{"formula": "MnVS3", "sg": "P-1", "case": "wavelength: 633, thickness: 10", "xc": "DFT (r2SCAN)", "total solar absorptance of a smooth, flat surface [%]": 64, "daylight transmittance at a film thickness of 10 nm [%]": 44, "bandwidth of hyperbolic dispersion [eV]": 0.00, "reflectivity difference ΔR between polarisations at λ = 633 nm [points]": 7, "mean absorption cross section per unit volume of a small sphere in water at wavelengths from 400 to 700 nm [μm² per μm³]": 11.0, "mean absorption cross section per unit volume of a small sphere in water at wavelengths from 700 to 1350 nm [μm² per μm³]": 5.0}
{"formula": "TlTcO3", "sg": "Pm-3m", "xc": "DFT (r2SCAN)", "total solar absorptance of a smooth, flat surface [%]": 53, "daylight transmittance at a film thickness of 10 nm [%]": 65, "plasmonic FOM (−Re ε/Im ε) at 633 nm": 0.66, "reflectance R at λ = 633 nm [%]": 51, "color coordinate difference a* − b*": 3.2}
{"formula": "ScTiAs", "sg": "P4/nmm", "xc": "r2SCAN+rVV10", "total solar absorptance of a smooth, flat surface [%]": 51, "daylight transmittance at a film thickness of 10 nm [%]": 32, "plasmonic FOM (−Re ε/Im ε) at 633 nm": 0.00, "reflectance R at λ = 633 nm [%]": 43}
{"formula": "Ta2VC3", "sg": "P-3m1", "xc": "DFT (r2SCAN)", "total solar absorptance of a smooth, flat surface [%]": 40, "daylight transmittance at a film thickness of 200 nm [%]": 0.00, "plasmonic FOM (−Re ε/Im ε) at 555 nm": 0.00, "reflectance R at λ = 555 nm [%]": 45}
{"formula": "Co2ZrAl", "sg": "Fm-3m", "xc": "DFT (r2SCAN)", "total solar absorptance of a smooth, flat surface [%]": 51, "daylight transmittance at a film thickness of 10 nm [%]": 24, "plasmonic FOM (−Re ε/Im ε) at 532 nm": 0.00, "reflectance R at λ = 532 nm [%]": 46}
{"formula": "HfTe5", "sg": "Cmcm", "case": "wavelength: 633, thickness: 10", "xc": "DFT (r2SCAN)", "total solar absorptance of a smooth, flat surface [%]": 54, "daylight transmittance at a film thickness of 10 nm [%]": 52, "bandwidth of hyperbolic dispersion [eV]": 0.00, "reflectivity difference ΔR between polarisations at λ = 633 nm [points]": 36, "mean absorption cross section per unit volume of a small sphere in water at wavelengths from 400 to 700 nm [μm² per μm³]": 18.1, "mean absorption cross section per unit volume of a small sphere in water at wavelengths from 700 to 1350 nm [μm² per μm³]": 3.6}
{"formula": "Cu2TiTe3", "sg": "C2/m", "case": "wavelength: 633, thickness: 10", "xc": "DFT (PBEsol)", "total solar absorptance of a smooth, flat surface [%]": 55, "daylight transmittance at a film thickness of 10 nm [%]": 28, "bandwidth of hyperbolic dispersion [eV]": 0.00, "reflectivity difference ΔR between polarisations at λ = 633 nm [points]": 1}
{"formula": "Mn5SiB2", "sg": "I4/mcm", "xc": "DFT (r2SCAN)", "total solar absorptance of a smooth, flat surface [%]": 43, "daylight transmittance at a film thickness of 200 nm [%]": 0.00, "plasmonic FOM (−Re ε/Im ε) at 555 nm": 0.15, "reflectance R at λ = 555 nm [%]": 56, "reflectivity difference ΔR between polarisations at λ = 555 nm [points]": 3}
{"formula": "Ga4BiSb3", "sg": "P-43m", "case": "wavelength: 250, thickness: 10", "xc": "DFT (PBEsol)", "total solar absorptance of a smooth, flat surface [%]": 53, "daylight transmittance at a film thickness of 10 nm [%]": 30, "bandwidth of hyperbolic dispersion [eV]": 0.00, "reflectivity difference ΔR between polarisations at λ = 250 nm [points]": 0}
{"formula": "Sc3FeC4", "sg": "Immm", "xc": "DFT (r2SCAN)", "total solar absorptance of a smooth, flat surface [%]": 55, "daylight transmittance at a film thickness of 10 nm [%]": 32, "plasmonic FOM (−Re ε/Im ε) at 633 nm": 0.00, "reflectance R at λ = 633 nm [%]": 46, "mean interband contribution to Im ε between 800 and 2500 nm": 20.0, "mean absorption cross section per unit volume of a small sphere in water at wavelengths from 700 to 1350 nm [μm² per μm³]": 5.5}
{"formula": "B2 CoGa", "xc": "DFT (r2SCAN)", "total solar absorptance of a smooth, flat surface [%]": 48, "daylight transmittance at a film thickness of 10 nm [%]": 30, "plasmonic FOM (−Re ε/Im ε) at 250 nm": 0.00, "reflectance R at λ = 250 nm [%]": 39}
{"formula": "Sc5MgIn3", "sg": "P63/mcm", "xc": "DFT (r2SCAN)", "total solar absorptance of a smooth, flat surface [%]": 46, "daylight transmittance at a film thickness of 10 nm [%]": 31, "plasmonic FOM (−Re ε/Im ε) at 633 nm": 0.06, "reflectance R at λ = 633 nm [%]": 51, "mean interband contribution to Im ε between 800 and 2500 nm": 34.8, "mean absorption cross section per unit volume of a small sphere in water at wavelengths from 700 to 1350 nm [μm² per μm³]": 5.6}